{"compound": "V6O13", "space_group": "C2/m", "method": "rev-vdW-DF2", "remark": "open d shells are described poorly without a U; only collinear orders in a small cell were searched", "net moment m per formula unit [μB]": 3.87, "largest local moment [μB]": 0.90}